DFT results

Al5P2AsSb2 [I-4m2] | PET-OMAD-S+D3(BJ) (machine-learned potential) | lowest zone-center optical phonon frequency (negative if imaginary) 50.87 1/cm
monoclinic C26H10F4S4 [P21/c], at 1 GPa | rVV10 | lowest zone-center optical phonon frequency (negative if imaginary) 23.59 1/cm
BaBi2 [P21/m] | MACE-MPA-0 (machine-learned potential) | lowest zone-center optical phonon frequency (negative if imaginary) 32.88 1/cm
Mg2ZnSnSe4 [Pmm2] | PBEsol | lowest zone-center optical phonon frequency (negative if imaginary) -31.65 1/cm